Relaxed structures from a DFT study of W on Si's site at the 30° Shockley partial in Si (Fd-3m)

They can include metastable forms and reference structures, such as a clean host or a free molecule. Learned potentials proposed many of the starting structures, and made any amorphous part.

The defect in the perfect supercell (Si575W, charge +1, net moment 1 μB), relaxed in r2SCAN:
576
Lattice="20.0042 -18.8602 0 20.0042 18.8602 0 0 0 15.3993" pbc="T T T"
Si 20.009 -16.492 0.003
Si 22.231 -15.711 0.001
Si 15.56 -13.354 0.003
Si 22.226 -13.354 0
Si 17.783 -12.568 0.001
Si 24.449 -12.57 -0.001
Si 11.113 -10.218 0.002
Si 17.782 -10.212 0
Si 13.336 -9.431 0.001
Si 20.005 -9.425 -0.001
Si 26.675 -9.415 0.002
Si 13.336 -7.073 0
Si 20.007 -7.068 -0.002
Si 8.888 -6.291 0.001
Si 15.559 -6.286 0
Si 8.89 -3.933 0
Si 15.561 -3.929 -0.001
Si 22.233 -3.926 0.001
Si 28.927 -3.928 0.012
Si 35.615 -3.876 0.017
Si 4.446 -3.147 0.001
Si 11.114 -3.148 0
Si 17.784 -3.141 -0.001
Si 24.458 -3.143 0.005
Si 31.143 -3.118 0.05
Si 4.443 -0.79 0.001
Si 11.113 -0.791 -0.001
Si 24.456 -0.786 0.004
Si 31.126 -0.77 0.022
Si 37.8 -0.763 0.009
Si 0.011 0.014 0.004
Si 6.666 -0.007 0
Si 13.336 -0.007 -0.001
Si 20.007 0.002 0.001
Si 26.68 -0.005 0.008
Si 33.347 0.014 0.015
Si 13.336 2.35 -0.002
Si 6.661 2.35 -0.001
Si 26.677 2.353 0.006
Si 33.344 2.367 0.011
Si 22.229 3.144 0.001
Si 28.901 3.134 0.008
Si 35.567 3.15 0.006
Si 28.897 5.493 0.004
Si 24.451 6.285 0.002
Si 31.118 6.285 0.005
Si 11.074 8.61 0.012
Si 24.448 8.642 -0.001
Si 26.672 9.426 0.002
Si 26.669 11.784 0
Si 22.227 14.931 0.002
Si 17.82 15.748 0.015
Si 32.229 -6.22 1.733
Si 16.57 11.836 1.838
Si 18.896 -15.71 1.928
Si 18.894 -13.353 1.927
Si 25.559 -13.359 1.923
Si 14.448 -12.57 1.929
Si 21.116 -12.568 1.925
Si 14.448 -10.214 1.927
Si 21.119 -10.211 1.921
Si 27.785 -10.212 1.919
Si 10.002 -9.433 1.928
Si 16.671 -9.427 1.925
Si 23.343 -9.424 1.921
Si 29.999 -9.395 1.923
Si 10 -7.075 1.926
Si 16.672 -7.07 1.925
Si 23.352 -7.067 1.917
Si 30.024 -7.036 1.906
Si 12.224 -6.289 1.926
Si 18.895 -6.282 1.924
Si 25.58 -6.284 1.912
Si 5.557 -3.933 1.926
Si 12.226 -3.932 1.925
Si 18.897 -3.924 1.925
Si 25.573 -3.927 1.929
Si 7.78 -3.147 1.925
Si 14.45 -3.145 1.925
Si 21.121 -3.141 1.927
Si 27.798 -3.146 1.932
Si 34.455 -3.123 1.932
Si 1.114 -0.782 1.929
Si 7.779 -0.789 1.925
Si 14.45 -0.788 1.924
Si 21.12 -0.783 1.926
Si 27.792 -0.788 1.935
Si 34.457 -0.769 1.94
Si 3.336 0.001 1.927
Si 10.002 -0.004 1.923
Si 16.672 0 1.924
Si 23.344 0 1.93
Si 30.012 0.004 1.948
Si 36.68 0.012 1.933
Si 3.334 2.359 1.926
Si 9.999 2.354 1.923
Si 16.672 2.359 1.921
Si 23.341 2.357 1.927
Si 30.009 2.359 1.94
Si 36.678 2.367 1.932
Si 5.556 3.143 1.924
Si 12.221 3.143 1.917
Si 18.893 3.147 1.923
Si 25.565 3.14 1.931
Si 32.231 3.148 1.936
Si 12.214 5.505 1.916
Si 18.892 5.505 1.918
Si 25.562 5.498 1.928
Si 32.23 5.504 1.931
Si 7.776 6.29 1.922
Si 14.427 6.309 1.888
Si 21.115 6.29 1.922
Si 27.786 6.28 1.931
Si 21.11 8.647 1.917
Si 27.784 8.638 1.927
Si 14.464 8.687 1.921
Si 23.335 9.43 1.923
Si 16.675 9.48 1.893
Si 23.331 11.787 1.921
Si 18.832 12.586 1.885
Si 25.556 12.569 1.925
Si 18.904 14.941 1.933
Si 21.125 15.719 1.931
Si 32.219 -3.884 1.983
Si 13.316 11.835 3.722
Si 22.226 -13.357 3.849
Si 24.448 -12.571 3.847
Si 17.784 -10.212 3.849
Si 24.45 -10.214 3.845
Si 20.007 -9.425 3.848
Si 26.671 -9.423 3.843
Si 20.012 -7.068 3.847
Si 26.681 -7.066 3.842
Si 22.237 -6.284 3.845
Si 28.902 -6.278 3.839
Si 11.114 -3.146 3.849
Si 11.114 -0.788 3.848
Si 17.785 -0.781 3.85
Si 6.668 -0.002 3.849
Si 13.336 0.001 3.846
Si 6.666 2.355 3.848
Si 13.334 2.36 3.843
Si 20.006 2.361 3.848
Si 8.888 3.142 3.846
Si 15.551 3.159 3.834
Si 8.886 5.499 3.844
Si 15.549 5.525 3.825
Si 22.226 5.502 3.849
Si 11.105 6.294 3.84
Si 17.773 6.305 3.833
Si 24.447 8.642 3.848
Si 11.107 8.651 3.834
Si 17.771 8.665 3.828
Si 19.996 9.443 3.837
Si 13.312 9.479 3.818
Si 19.965 11.799 3.817
Si 15.54 12.593 3.815
Si 22.201 12.575 3.835
Si 20.005 -16.499 3.853
Si 22.227 -15.714 3.85
Si 15.56 -13.354 3.854
Si 17.782 -12.569 3.852
Si 11.113 -10.217 3.854
Si 13.336 -9.43 3.852
Si 13.337 -7.073 3.851
Si 8.887 -6.29 3.851
Si 15.56 -6.286 3.85
Si 8.891 -3.932 3.85
Si 15.563 -3.928 3.85
Si 22.235 -3.926 3.851
Si 28.901 -3.922 3.866
Si 35.562 -3.911 3.853
Si 4.448 -3.146 3.852
Si 17.786 -3.14 3.852
Si 24.459 -3.144 3.855
Si 31.116 -3.121 3.905
Si 4.446 -0.787 3.851
Si 24.457 -0.786 3.855
Si 31.12 -0.771 3.879
Si 37.789 -0.778 3.856
Si 0.003 0.004 3.853
Si 20.009 0.003 3.852
Si 26.68 -0.004 3.861
Si 33.344 0.01 3.865
Si 26.677 2.354 3.858
Si 33.343 2.365 3.861
Si 22.23 3.144 3.853
Si 28.899 3.139 3.867
Si 35.565 3.15 3.857
Si 28.897 5.496 3.859
Si 24.451 6.284 3.853
Si 31.118 6.286 3.857
Si 26.672 9.423 3.853
Si 26.668 11.782 3.851
Si 22.23 14.932 3.853
Si 17.783 15.726 3.853
Si 32.226 -6.277 5.711
Si 14.444 8.661 5.729
Si 16.656 11.803 5.744
Si 18.893 -15.714 5.778
Si 18.892 -13.357 5.776
Si 25.558 -13.361 5.771
Si 14.448 -12.572 5.779
Si 21.115 -12.571 5.774
Si 14.448 -10.215 5.777
Si 21.116 -10.213 5.773
Si 27.782 -10.217 5.764
Si 16.672 -9.428 5.775
Si 23.339 -9.427 5.771
Si 30 -9.422 5.762
Si 10 -7.075 5.776
Si 16.675 -7.071 5.774
Si 23.344 -7.07 5.772
Si 30.008 -7.066 5.762
Si 12.224 -6.288 5.775
Si 18.899 -6.284 5.774
Si 25.567 -6.285 5.771
Si 5.556 -3.932 5.776
Si 12.226 -3.93 5.774
Si 18.901 -3.926 5.776
Si 25.568 -3.928 5.784
Si 32.233 -3.924 5.813
Si 7.78 -3.147 5.775
Si 14.449 -3.142 5.774
Si 21.126 -3.142 5.779
Si 27.79 -3.145 5.793
Si 34.454 -3.137 5.785
Si 1.111 -0.784 5.777
Si 7.779 -0.789 5.774
Si 14.448 -0.782 5.772
Si 21.123 -0.784 5.777
Si 27.791 -0.788 5.789
Si 34.454 -0.78 5.787
Si 3.334 -0.001 5.776
Si 10.001 -0.003 5.772
Si 16.668 0.011 5.77
Si 23.348 -0.002 5.782
Si 30.013 -0.005 5.81
Si 36.676 0.004 5.782
Si 3.332 2.357 5.775
Si 10 2.354 5.769
Si 16.666 2.374 5.764
Si 23.343 2.356 5.779
Si 30.011 2.352 5.797
Si 36.675 2.361 5.781
Si 5.555 3.142 5.772
Si 12.221 3.144 5.767
Si 25.568 3.137 5.785
Si 32.231 3.143 5.788
Si 18.89 3.153 5.769
Si 12.219 5.502 5.762
Si 18.885 5.513 5.762
Si 25.563 5.495 5.779
Si 32.23 5.5 5.783
Si 7.775 6.287 5.767
Si 14.435 6.302 5.752
Si 21.11 6.294 5.769
Si 27.788 6.275 5.788
Si 27.783 8.635 5.78
Si 21.109 8.651 5.763
Si 16.664 9.448 5.757
Si 23.334 9.432 5.771
Si 30.005 9.427 5.778
Si 23.317 11.789 5.765
Si 18.881 12.582 5.76
Si 25.547 12.571 5.771
Si 18.891 14.938 5.776
Si 21.115 15.719 5.776
Si 13.315 9.451 7.646
Si 20.003 -16.502 7.702
Si 22.225 -15.717 7.7
Si 15.558 -13.36 7.704
Si 22.224 -13.36 7.698
Si 17.78 -12.572 7.701
Si 24.446 -12.574 7.695
Si 11.112 -10.219 7.703
Si 17.781 -10.215 7.7
Si 24.448 -10.217 7.695
Si 13.336 -9.431 7.702
Si 20.004 -9.427 7.698
Si 26.67 -9.429 7.688
Si 13.336 -7.073 7.7
Si 20.01 -7.069 7.7
Si 26.677 -7.073 7.696
Si 8.885 -6.289 7.698
Si 15.56 -6.286 7.698
Si 22.235 -6.285 7.7
Si 28.899 -6.288 7.693
Si 8.891 -3.932 7.699
Si 15.562 -3.928 7.697
Si 22.239 -3.927 7.707
Si 28.904 -3.933 7.718
Si 35.563 -3.921 7.708
Si 4.444 -3.146 7.7
Si 11.114 -3.146 7.698
Si 17.784 -3.139 7.697
Si 24.466 -3.146 7.715
Si 4.444 -0.788 7.7
Si 11.114 -0.788 7.696
Si 17.783 -0.779 7.694
Si 24.461 -0.789 7.71
Si 31.128 -0.808 7.735
Si 37.786 -0.783 7.706
Si 0 0.001 7.703
Si 6.667 -0.004 7.698
Si 13.335 0.001 7.697
Si 20.007 0.005 7.699
Si 26.687 -0.011 7.721
Si 33.344 -0.006 7.717
Si 26.68 2.348 7.713
Si 6.665 2.353 7.696
Si 13.333 2.361 7.693
Si 20.004 2.364 7.695
Si 33.341 2.353 7.712
Si 8.887 3.138 7.694
Si 22.228 3.145 7.7
Si 28.907 3.118 7.731
Si 35.563 3.142 7.707
Si 15.553 3.152 7.694
Si 8.884 5.494 7.69
Si 15.555 5.516 7.677
Si 22.224 5.504 7.695
Si 28.9 5.482 7.716
Si 11.105 6.285 7.687
Si 17.778 6.297 7.693
Si 24.448 6.286 7.7
Si 31.118 6.283 7.707
Si 11.105 8.639 7.684
Si 24.444 8.644 7.698
Si 17.783 8.654 7.678
Si 20.005 9.44 7.691
Si 26.669 9.427 7.701
Si 13.334 11.8 7.661
Si 19.985 11.795 7.692
Si 26.664 11.785 7.696
Si 15.552 12.583 7.677
Si 22.214 12.575 7.697
Si 22.224 14.932 7.701
Si 17.783 15.72 7.705
Si 31.132 -3.17 7.76
Si 14.497 8.651 9.514
Si 18.891 -15.718 9.627
Si 18.89 -13.36 9.626
Si 25.554 -13.366 9.619
Si 14.446 -12.576 9.629
Si 21.113 -12.573 9.623
Si 14.447 -10.218 9.626
Si 21.113 -10.215 9.622
Si 27.776 -10.227 9.611
Si 10 -9.432 9.626
Si 16.669 -9.429 9.624
Si 23.335 -9.428 9.618
Si 29.993 -9.421 9.606
Si 9.998 -7.074 9.623
Si 16.671 -7.071 9.623
Si 23.348 -7.071 9.626
Si 30.005 -7.07 9.62
Si 12.223 -6.288 9.623
Si 18.894 -6.283 9.622
Si 25.576 -6.29 9.629
Si 32.24 -6.337 9.644
Si 5.556 -3.932 9.624
Si 12.226 -3.931 9.623
Si 18.896 -3.925 9.623
Si 25.586 -3.934 9.643
Si 34.455 -3.155 9.645
Si 7.779 -3.147 9.624
Si 14.449 -3.145 9.622
Si 21.12 -3.141 9.626
Si 1.11 -0.786 9.627
Si 7.779 -0.79 9.623
Si 14.449 -0.787 9.62
Si 21.119 -0.783 9.625
Si 27.803 -0.806 9.648
Si 34.452 -0.794 9.642
Si 3.333 -0.003 9.625
Si 10.002 -0.006 9.621
Si 16.671 0.001 9.619
Si 23.343 0 9.63
Si 36.674 -0.004 9.633
Si 3.33 2.355 9.624
Si 9.999 2.352 9.617
Si 16.671 2.36 9.614
Si 23.34 2.358 9.626
Si 36.673 2.355 9.631
Si 5.553 3.138 9.621
Si 12.221 3.141 9.621
Si 18.893 3.148 9.621
Si 25.564 3.139 9.632
Si 32.23 3.135 9.638
Si 12.215 5.503 9.613
Si 18.892 5.507 9.617
Si 25.561 5.498 9.627
Si 32.228 5.495 9.631
Si 7.772 6.278 9.614
Si 14.437 6.284 9.618
Si 21.115 6.29 9.621
Si 27.784 6.282 9.631
Si 21.109 8.647 9.62
Si 27.782 8.641 9.626
Si 23.334 9.431 9.623
Si 16.699 9.458 9.616
Si 16.642 11.811 9.616
Si 23.33 11.788 9.621
Si 18.876 12.583 9.624
Si 25.555 12.571 9.623
Si 18.89 14.938 9.631
Si 21.115 15.718 9.627
Si 32.246 -3.971 9.696
Si 27.82 -3.163 9.663
Si 30.041 -0.069 9.69
Si 30.023 2.309 9.659
Si 22.224 -15.72 11.549
Si 22.22 -13.362 11.547
Si 24.443 -12.579 11.543
Si 17.78 -10.215 11.549
Si 24.437 -10.222 11.543
Si 20.003 -9.427 11.547
Si 26.657 -9.427 11.523
Si 13.335 -7.073 11.549
Si 20.006 -7.069 11.547
Si 8.887 -6.29 11.549
Si 15.559 -6.286 11.548
Si 22.23 -6.284 11.547
Si 8.89 -3.933 11.549
Si 15.561 -3.928 11.548
Si 4.446 -3.147 11.549
Si 11.114 -3.148 11.548
Si 17.783 -3.141 11.548
Si 4.444 -0.79 11.549
Si 11.113 -0.791 11.546
Si 17.784 -0.782 11.546
Si 6.667 -0.007 11.548
Si 13.336 -0.007 11.545
Si 20.006 0.002 11.549
Si 6.661 2.349 11.546
Si 13.336 2.35 11.541
Si 20.005 2.36 11.546
Si 8.886 3.126 11.544
Si 15.557 3.137 11.54
Si 8.873 5.481 11.539
Si 15.564 5.496 11.532
Si 22.226 5.502 11.547
Si 17.781 6.292 11.544
Si 11.092 8.603 11.513
Si 24.447 8.643 11.548
Si 17.777 8.65 11.549
Si 13.354 9.294 11.47
Si 20.001 9.437 11.547
Si 19.992 11.794 11.545
Si 26.668 11.785 11.549
Si 22.219 12.574 11.546
Si 20.001 -16.504 11.552
Si 15.557 -13.363 11.553
Si 17.779 -12.573 11.55
Si 11.112 -10.218 11.551
Si 13.335 -9.431 11.55
Si 26.691 -7.075 11.556
Si 28.931 -6.323 11.577
Si 28.943 -3.966 11.594
Si 22.234 -3.926 11.551
Si 35.552 -3.924 11.578
Si 24.459 -3.144 11.557
Si 31.161 -0.91 11.628
Si 24.456 -0.787 11.555
Si 37.783 -0.788 11.558
Si 26.681 -0.008 11.562
Si 33.342 -0.014 11.569
Si 33.338 2.347 11.56
Si 26.677 2.351 11.557
Si 22.228 3.144 11.55
Si 28.901 3.134 11.56
Si 35.561 3.138 11.556
Si 28.897 5.493 11.554
Si 11.099 6.25 11.556
Si 24.45 6.285 11.551
Si 31.117 6.285 11.554
Si 26.671 9.427 11.55
Si 15.512 12.565 11.561
Si 22.228 14.931 11.55
Si 17.777 15.712 11.56
Si 20.003 18.857 11.553
Si 31.217 -3.325 11.726
Si 13.272 11.792 11.656
Si 14.461 8.591 13.44
W 12.271 10.388 13.447
Si 18.896 -15.711 13.477
Si 18.893 -13.355 13.475
Si 25.54 -13.373 13.471
Si 14.447 -12.573 13.477
Si 21.116 -12.569 13.473
Si 27.71 -10.259 13.453
Si 14.447 -10.216 13.475
Si 21.114 -10.212 13.473
Si 29.921 -9.456 13.48
Si 10.001 -9.432 13.476
Si 16.67 -9.428 13.474
Si 23.337 -9.425 13.47
Si 10 -7.075 13.474
Si 16.671 -7.071 13.473
Si 23.342 -7.069 13.471
Si 30.126 -7.079 13.466
Si 12.224 -6.289 13.474
Si 18.894 -6.283 13.473
Si 25.566 -6.285 13.47
Si 5.556 -3.933 13.475
Si 12.226 -3.931 13.474
Si 18.896 -3.926 13.473
Si 25.574 -3.928 13.481
Si 27.802 -3.155 13.491
Si 7.779 -3.149 13.474
Si 14.448 -3.145 13.473
Si 21.12 -3.141 13.475
Si 34.475 -3.116 13.519
Si 1.111 -0.786 13.477
Si 7.777 -0.793 13.474
Si 14.449 -0.787 13.472
Si 21.119 -0.783 13.475
Si 27.795 -0.796 13.486
Si 34.461 -0.768 13.491
Si 3.333 -0.004 13.475
Si 10 -0.011 13.473
Si 16.671 0.001 13.471
Si 23.343 0 13.478
Si 30.02 -0.016 13.49
Si 36.683 0.009 13.485
Si 9.995 2.344 13.471
Si 30.013 2.345 13.481
Si 3.328 2.353 13.474
Si 16.671 2.36 13.468
Si 23.341 2.357 13.476
Si 36.678 2.364 13.481
Si 5.551 3.131 13.472
Si 12.22 3.116 13.47
Si 18.894 3.145 13.472
Si 25.564 3.14 13.479
Si 32.231 3.142 13.483
Si 12.218 5.469 13.469
Si 18.893 5.503 13.469
Si 25.562 5.498 13.476
Si 32.229 5.5 13.479
Si 14.438 6.242 13.462
Si 7.764 6.25 13.468
Si 21.116 6.289 13.472
Si 27.785 6.281 13.478
Si 21.114 8.647 13.47
Si 27.783 8.64 13.476
Si 23.337 9.43 13.473
Si 16.657 9.458 13.468
Si 16.645 11.819 13.476
Si 23.331 11.788 13.472
Si 18.879 12.579 13.47
Si 25.556 12.57 13.474
Si 18.897 14.937 13.481
Si 21.119 15.717 13.475
Si 32.379 -4.163 13.738
Si 33.026 -6.449 14.823
Si 15.402 12.649 15.3
Si 24.451 -10.213 15.392
Si 26.703 -7.058 15.378
Si 22.231 -6.283 15.397
Si 28.943 -6.292 15.362
Si 17.784 -0.783 15.397
Si 20.006 2.36 15.398
Si 8.885 3.129 15.396
Si 15.557 3.138 15.395
Si 8.873 5.485 15.397
Si 15.562 5.496 15.391
Si 22.227 5.501 15.397
Si 11.098 6.256 15.379
Si 17.78 6.292 15.391
Si 17.776 8.65 15.382
Si 13.313 9.418 15.387
Si 20 9.437 15.39
Si 19.991 11.794 15.391
Si 22.218 12.574 15.397
